Calculated properties

Σ3 (111) symmetric tilt grain boundary about the [11̄0] axis in CsCl-type NiAl, with S substituting for Al, 1.76 solutes per nm² of boundary / DFT-PBEsol (remark: not checked against measurements) / segregation energy relative to the equivalent site in bulk NiAl (negative if bound), most stable site -0.80 eV